Computed values

According to r2SCAN+rVV10, the reaction Sc-O + H2O → Sc-OH + H-O of one molecule with one Sc-O bond in amorphous phase of Sc₂O₃ (at one 2.11 Å bond picked for a low transition state and for a low product, with the attacked Sc bonded to 6 O, and the leaving O to 4 Sc at angles of 101°, 104° and 113° to the bond, with the molecule beside it, before it reacts) (remark: a learned potential made the glass) has a Bader charge of the attacked Sc of 2.08 e, a Bader charge of the leaving O of -1.37 e, a Bader charge of the molecule's O of -1.36 e and a Bader charge of the transferred H of 0.63 e.